First-principles data

| Crystal | Symmetry | Case | Theory | Remark | Result |
|---|---|---|---|---|---|
| Cd5 Se5 Te1 Zn1 | P1 | - | hybrid DFT (HSE06) | - | calculated widest gap near the Fermi level 1.552 eV; calculated gap between filled and empty levels 1.552 eV |
| Al1 C1 Ti2 | R-3m | neutral C-site vacancy (V_{C}), 28-atom cell, μi = μi(pure element) | DFT (r2SCAN) | - | defect formation energy 3.39 eV |
| ordered Sr2Zn0.5Cd0.5O3 | C2/m | - | MACE-MPA-0 (machine-learned potential) | - | elastic Debye temperature 372.5 K |
| monoclinic indium digermanate | - | substitutional Zr impurity at the In site (Zr_{In}), sublattice concentration 1/6 | DFT (r2SCAN) | doubtful | substitution energy -4.02 eV |
| tungsten monoboride | C2/c | substitutional Cd impurity at the W site (Cd_{W}), sublattice concentration 1/14 | DFT (r2SCAN) | - | lattice constant a 3.195 Å; lattice constant b 8.504 Å; lattice constant c 3.089 Å; mean distance from the doped site to its 7 nearest neighbours 2.452 Å; change in volume per atom 1.409 % |
| Mn1 Se4 Sn1 Zn1 | Imma | neutral antisite Sn on the Se sublattice (Sn_{Se}) (next to 2 Mn, 1 Sn and 1 Zn), 28-atom cell, μi = μi(pure element) | DFT-PBEsol | - | defect formation energy 1.27 eV |
| Li2BaNb2O7 | I4/mmm | neutral Li-on-Nb antisite, 24-atom cell | DFT (r2SCAN) | doubtful | net spin moment of the cell 4 μB; largest spin moment on one atom 0.840 μB |
| ordered InP0.5As0.25Sb0.25 | I-42m | substitutional Si impurity at the As site (Si_{As}), sublattice concentration 1/4 | DFT (r2SCAN) | - | substitution energy 1.63 eV |